Compound & Case & Functional & Remark & Hf-177 isotropic HFCC [MHz] & Axial part (A∥ − A$_{iso}$)/2 of the ¹⁷⁷Hf hyperfine tensor [MHz] \\
\hline
baddeleyite-type HfO$_2$ & Sn–W complex (SnHf–WHf), charge +1, spin 1/2, about C1 symmetry, nucleus: Hf with 7 O at 2.03 to 2.23 Å, 3.43 Å from the atom with the most spin & PBEsol on HSE06 geometries & hardly checked against measurements for such a metal; the isotropic part lacks core polarization & 29.3 & 1.08 \\